splitting of Pt(CH3)2(CO)* into co-products Pt(CH3)2* and CO* on the (111) face of platinum by rev-vdW-DF2 => TS Pt···C distance (bond cleavage) 2.80 Å, rigid-slab imaginary frequency at the first-order saddle point, given as a positive number 43 cm⁻¹, Bader charge on the adsorbate in the transition state (net) 0.12 e, ΔZPE‡ (forward) -0.01 eV